Computed values

When a (001)-oriented slab of zirconium disulfide (approximately 13 Å thick, with Te on the outermost S sites) is calculated with PBEsol, the nearest-neighbor distance averaged over all atoms is 2.533 angstrom, the separation of the outermost nuclei along the surface normal is 11.99 angstrom and the shortest interatomic distance between a substituted site and the remainder of the film is 2.845 angstrom.
We ran PBEsol+DMFT on a neutral In-on-Ni antisite (site 1 of 2) in Ni6InSb [P-6m2] (24-atom cell) and found that its largest screened d-shell local moment in the paramagnetic phase is 0.104 μ_B and its maximum short-time (τ = 0) d-shell moment is 0.984 μ_B.
We ran PBEsol on a neutral Nb vacancy (site 2 of 5) in Nb14WZn [P4/mmm] (32-atom cell, from the pure elements) and found that its defect formation energy is 2.62 eV.
When Y2VIrRh2 [C2/m] is calculated with LDA (remark: doubtful: it includes the strain energy of another functional's geometry), the ΔH_f is -0.74 eV/atom.
We ran r²SCAN on Sr2MgRhO6 [R-3] (remark: not the ground state) and found that its average DOS within approximately ±0.4 eV of the Fermi level is 0.291 states/eV per atom, its spin polarisation of the electronic states near the Fermi level is -32.30 % and its max. atomic spin moment m_s is 1.349 μ_B.
We ran PBEsol on Sn substituting for Sb (Sn_{Sb}) (5-fold site) in La2Pd4AgSb3 [C222] (1 in every 9 substituted) and found that its average DOS within approximately ±0.4 eV of the Fermi level is 0.457 states/eV per atom.
We ran r²SCAN on the (010) surface of HfPtSi [P21/m] (5.8 Å slab) and found that its surface energy is 2.37 J/m2.
We ran PBEsol on As substituting for P (3-fold site) in Yb2Ni12P7 [P-6] (1 in 14) (remark: doubtful: the average over energy may be far from the value at the Fermi level itself, and can even change the other way) and found that its average DOS within approximately ±0.4 eV of the Fermi level is 1.159 states/eV per atom.
When the (10-10) surface of La6In2Sb [P-62m] (22.6 Å slab) is calculated with v2-sregTM, the average DOS within approximately ±0.2 eV of the Fermi level is 1.499 states/eV per atom.
We ran HSE06 on the (001) surface of V4AgTe8 [F-43m] (10.9 Å slab) and found that its average DOS within approximately ±0.2 eV of the Fermi level is 0.192 states/eV per atom, its spin polarisation of the electronic states near the Fermi level is -63.75 % and its max. atomic spin moment m_s is 2.116 μ_B.
When Mg substituting for Na (Mg_{Na}) in NaAgF6 [R-3] (1 in every 4 substituted) is calculated with r²SCAN, the total spin moment m_s of the cell is 1 μ_B and the max. atomic spin moment m_s is 0.145 μ_B.
We ran r²SCAN+SOC on Zr substituting for Ti in TiMo2 [I4/mmm] (1 in 9) and found that its average DOS within approximately ±0.4 eV of the Fermi level is 0.844 states/eV per atom.